Calculated properties

At the r2SCAN+rVV10 level, a surface Si atom (bonded to 3 N, and to C of the adsorbate; 0.5 Å above the adsorbate-free surface's top heavy atom) beside reacted AlMe2Cl (split into CH3Al (on N), CH3 (on Si) and Cl (on Si)) on pristine β-Si₃N₄(10-10) (θ = 0.76 nm⁻²) (remark: other products may be lower) shows a d_min(Si–N) of 1.72 Å, a longest Si–N bond length of 1.79 Å and a distance from surface Si to the bonded C atom of the adsorbate of 1.84 Å.